Simulation summary

| Formula | Space group | Case | Functional | Result |
|---|---|---|---|---|
| WP2 | C2/m | Ag substituting for W, 10% Ag | HSE | DOS within ~0.4 eV of E_F 0.227 states/eV per atom |
| tetragonal Al4 Mn5 Ta1 | P4/mmm, tetragonal | Re_Mn center (site 2 of 3), 1 in 20 | GGA-PBEsol | DOS within ~0.4 eV of E_F 0.870 states/eV per atom; spin polarization near the Fermi level -60.79 %; total magnetic moment per cell 28.91 Bohr magnetons; largest on-site spin moment 2.293 Bohr magnetons |
| hexagonal Ga1 Sb2 Ti3 Zr3 | P-62m, hexagonal | - | DFT-LDA | DOS within ~0.4 eV of E_F 0.646 states/eV per atom |
| tetragonal Al2 Ga2 La1 | I4/mmm, tetragonal | Lu_La center, 1 in 9 | HSE | DOS within ~0.4 eV of E_F 0.384 states/eV per atom |